Computed values

PBEsol ΔSCF on r2SCAN+rVV10 geometries predicts that a surface Co atom (bonded to 9 Co, and to 2 C of the adsorbate; 0.3 Å above the adsorbate-free surface's top heavy atom) beside the adsorbed product of the step W(CO)5* → W(CO)4* + CO* (earlier: W(CO)6 dissociates at its bond to CO) on bare Co(0001) (coverage 1.19 per nm²) (remark: its lab check passed, but had no case like this; its calibration, in a metal, may not carry over; the product may have lower forms; about the mean of a spin-split line) has a Co 2p3/2 BE (vs. EF, one-point calibration to experiment) of 778.69 eV.